When Mn5B2 in C2/c (keeping the Mn5C2 lattice) is calculated with r²SCAN, the density of states within about 0.4 eV of the Fermi level is 1.007 states/eV per atom.

When Pt3O4 in Pm-3n is calculated with HSE, the density of states within about 0.4 eV of the Fermi level is 0.295 states/eV per atom.